First-principles data

Formula  System  Functional  Remark  Interlayer electrostatic potential difference (top minus bottom, averaged over each layer's atoms) [mV]
a bilayer of GaSe-type Ga2SeTe (Te-Ga-Ga-Se from the bottom) on GaSe-type Ga2SeTe (Se-Ga-Ga-Te from the bottom) in AbbA BccB stacking  sites lettered from the bottom, anions in capitals  rev-vdW-DF2 with spin-orbit coupling  not checked against measurements  -38.9